Calculated properties

At the r2SCAN+rVV10 level, the (0001) face of RbLa$_{2}$Te$_{3}$ (rubidium lanthanum telluride) in P6$_{3}$/mmc shows a surface energy per unit area of 0.47 J/m².
At the r²SCAN level, LuCo$_{2}$Si$_{2}$ (lutetium cobalt silicide) in I4/mmm shows an average energy of a set of vacancies of 2.37 eV.
According to r2SCAN+rVV10, BiNi$_{5}$S$_{4}$ (bismuth nickel sulfide) in P4/mmm has a formation energy per atom of -0.36 eV/atom.
At the r2SCAN+rVV10 level, LiF$_{2}$ (lithium fluoride) in Pnnm shows a bulk modulus of 57 GPa.
At the HSE level, Ca3Ga4O9 in Cmm2 shows a formation energy per atom of -2.42 eV/atom.
According to G0W0 from r2SCAN (with r2SCAN's spin-orbit coupling added), LaBiAl2O6 in R3 has a calculated spin-orbit-corrected G0W0 minimum direct gap of 4.69 eV and a calculated E$_{g}$,dir − E$_{g}$ (G0W0+SOC) of 0.11 eV.
At the HSE level, Cd(OH)Cl in P6$_{3}$mc shows a calculated direct gap E$_{g}$^dir of 4.06 eV.
According to HSE, Ca$_{8}$Hf$_{3}$GeO$_{16}$ in P2$_{1}$/m has a calculated energy gap of 5.29 eV.